First-principles data

At the r2SCAN level, ScGaO3 (R3c) shows a calculated band gap of 4.61 eV.
At the rev-vdW-DF2 level, CaSnCuO3 (P4mm) shows a density of states within about 0.4 eV of the Fermi energy of 0.288 states/eV per atom.
At the PBEsol level, Hf3Si3N8 (P31c) (on the lattice of Ge3Si3N8) shows an effective mass of electrons of 1.15 m0.
According to PBEsol, Al3TaO7 (Cmmm) has an effective mass of electrons of 0.32 m0.
At the SevenNet-l3i5 (machine-learned potential) level, Fe3Ni3AlSb (Amm2) (remark: without LO-TO splitting) shows a highest Γ-point phonon frequency of 288 cm-1.
At the HSE06@PBE level, a sheet of SbAsN2 (+2.25% biaxial strain in its plane) shows an ionization potential (IP) of 5.42 eV.
According to PBE0@PBE, KLuZr2O6 (Pmm2) has a calculated band gap of 6.02 eV.
According to PBE, Al8C3Si3 (Cm) (+2% biaxial strain in the (001) plane) has a lattice parameter a of 19.28 Å, a unit cell dimension b of 3.220 Å, a lattice parameter c of 7.429 Å, a ρ of 2.434 g/cm^3, a mean nearest-neighbour distance of 2.168 Å and a distance from carbon to the closest atom in its first coordination shell of 1.965 Å.